{"compound": "baddeleyite-type HfO2", "system": "substitutional arsenic on the hafnium site, total spin moment of 0 μB in the +1 charge state and 1 μB in the 0 charge state", "method": "HISS", "remark": "one charge is never the lowest (negative U); the host also self-traps holes; such barriers missed their lab check, and real ones can be far lower", "classical barrier to hole trapping by the defect in charge state 0, from configuration-coordinate curves [eV]": 0.33, "Eb (Marcus), hole capture, q = 0 [eV]": 0.10}